Simulation summary

r²SCAN on r²SCAN+rVV10 geometries run on fluorine-terminated m-HfO2(001) with a bridging F density of 7.6 nm⁻², intact adsorbed acetylacetone (enol), coverage 0.95 per nm² (remark: one of several forms of this termination; the surface is metastable, as it has a lower form) finished: shift of the vacuum level by the adsorbate (relative to the adsorbate-free surface) = -1.47 eV